First-principles data

1. prereactive complex in the gas-phase abstraction reaction of HfF4 with CH3 forming HfF3 and CH3F, 2S+1 = 2: ωB97M-V//ωB97X-D3(BJ) (remark: not checked against measurements; strong spin-orbit coupling is left out) enthalpy change from the free reactants at 298 K -20.6 kJ mol⁻¹